Compound, Space group, System, Functional, Remark, Result
zinc-blende gallium arsenide, "F-43m, no. 216", "phosphorus replacing gallium, charge +1, spin 1/2, about C3v symmetry, nucleus: As with 4 Ga at 2.45 Å, 7.99 Å from the atom with the most spin, mean of 6 alike", DD-PBE0 on HSE06 geometries, -, net spin on the atom (in its Voronoi cell) 0.003 electrons
amorphous InGaZnO_x (In/Ga/Zn molar ratio 1/1/2), -, "In atom (neighbours O at 2.09, 2.15, 2.18, 2.25 and 2.28 Å; nearest metal Zn at 2.80 Å; 2.13 Å from the defect) at an O vacancy (charge +1; the missing O was bonded to 1 In, 1 Ga and 2 Zn; nearest metals Ga at 1.9 Å, Zn at 1.9 Å, In at 2.1 Å, Zn at 2.4 Å and In at 3.3 Å)", LAK on r2SCAN geometries, not checked against measurements; a learned potential made the glass; it may ionize in a larger cell; the isotropic part lacks core polarization; this form is never the stable one in HSE06, isotropic ¹¹⁵In hyperfine coupling 130 MHz; principal ¹¹⁵In hyperfine value (smallest in size) 109 MHz; principal ¹¹⁵In hyperfine value (middle in size) 113 MHz; principal ¹¹⁵In hyperfine value (largest in size) 168 MHz
α-cristobalite SiO2(101) with 4.9 Q³ silanols/nm², -, "Hf atom (in H5HfO3Si; bonded to 3 O, and to 2 O of the surface) of the adsorbed product of the step Hf-O-H* + SiH3(NiPr2) → Hf-O-SiH3* + HNiPr2 (earlier: HfCl4 binds at O-H and loses Cl as HCl, then H2O replaces the grafted group's Cl with OH, releasing HCl (three times)), coverage = 0.61/nm2", HSE06 ΔSCF on r2SCAN+rVV10 geometries, not checked against measurements; the product may have lower forms; less sure for a transition metal in a compound, core-level Hf 4f7/2 binding-energy shift (relative to Hf bonded to 4 Cl in gaseous HfCl4) -1.49 eV
gas-phase dissociative ionization e⁻ + Ir(Me-amd)(C2H4) → Ir(C2H4)⁺ + Me-amd + 2 e⁻, -, "Me-amd: N,N'-dimethylacetamidinato", ωB97M-V//ωB97X-D3(BJ), not checked against measurements, thermochemical threshold energy at 0 K 11.04 eV
reaction HCl* → Cl* + H* on Si-terminated tetragonal MoSi2(112) precovered with 4.8 Cl per nm², -, in-plane cell area 1.24 nm², optB88-vdW//rev-vdW-DF2, "the same calculation in rev-vdW-DF2 missed its lab check on clean surfaces' barriers; the surface itself rearranges; the layer rearranges into a higher form than its reference, and a lower one may exist", "activation barrier from the adsorbed reactant 0.56 eV; reverse activation barrier from the separately adsorbed products 1.48 eV; energy of the transition state relative to the gas-phase reactant 0.28 eV; energy of the transition state less that on the clean surface, both relative to the gas 0.34 eV"
underdense amorphous InGaZnO4 of density 5.53 g/cm³, -, "O atom (bonded to 2 Ga and 1 Zn; to 1 In, 2 Ga and 1 Zn without the defect; 2.00 Å from the defect) at interstitial H (charge +1; as a hydroxyl; nearest metals In at 2.6 Å, In at 2.6 Å, In at 2.7 Å, Ga at 2.8 Å and Ga at 2.8 Å)", HSE06 on r2SCAN geometries, such values missed their lab check; a learned potential made the glass; includes a lasting rearrangement of the glass, quadrupole coupling C_Q of ¹⁷O 4.16 MHz
gas-phase dissociative electron attachment e⁻ + Ru(allyl)2(cod) → Ru(allyl)(cod)⁻ + allyl, -, "cod: 1,5-cyclooctadiene", ωB97M-V//ωB97X-D3(BJ), not checked against measurements, thermochemical threshold energy at 0 K 1.32 eV
"(Zn, W)-codoped w-GaN with Zn on 6.25% and W on 2.08% of cation sites", -, "cell and ions relaxed to zero stress, single Ga44Zn3WN48 SQS cell", HSE, not checked against measurements, electromechanical coupling kt² 1.3 %
clean (001)-oriented C54 TiSi2 surface, -, "C atom (bonded to 3 H and N; one of 2 alike) of intact adsorbed HNMe2, coverage = 0.64/nm2", r2SCAN+rVV10, "the thin slab distorts; the surface is metastable, as it has a lower form", shortest bond length C-H 1.09 Å; longest bond length C-H 1.10 Å; bond length C-N 1.48 Å; height above the adsorbate-free surface's top heavy atom 3.1 Å
V_O near the a-Al2O3/a-InGaZnO4 interface, -, "1.4 Å into the amorphous Al2O3 from interface 2, total charge +1, reaction: H in the O vacancy → the vacancy + H on a nearby anion", HISS + transition-state theory with a kT/h prefactor, "one path at one site in one model; may include a change elsewhere in the stack; more than one step, with one saddle converged; not checked against measurements", log10 of the zero-point-corrected forward rate per second (at 125 °C) -17.9; log10 of the zero-point-corrected forward rate per second (at 400 °C) -5.1
Al4Ca, "I4/mmm, no. 139", "antisite mixing between the sublattices, long-range order parameter S = 0.75, with 1 fully ordered and 0 fully disordered", r2SCAN on PBEsol geometries, "the lattice partly rebuilt itself on relaxing; a cell changed shape, which a film might not allow", rough share of the projected density of states at the Fermi level (on Ca) 30 %; rough share of the projected density of states at the Fermi level (on Al) 70 %
"one N2 molecule on free-standing nanoporous graphene (one C6 ring removed, 6 edge atoms each passivated by one H)", -, at the penetration transition state, r2SCAN+rVV10, -, harmonic wavenumber of the guest with the sheet held still (highest mode) 2426 cm-1; harmonic wavenumber of the guest with the sheet held still (2nd highest mode) 288 cm-1; harmonic wavenumber of the guest with the sheet held still (3rd highest mode) 258 cm-1; harmonic wavenumber of the guest with the sheet held still (4th highest mode) 172 cm-1; harmonic wavenumber of the guest with the sheet held still (5th highest mode) 161 cm-1; imaginary wavenumber along the path with the sheet held still 129 cm-1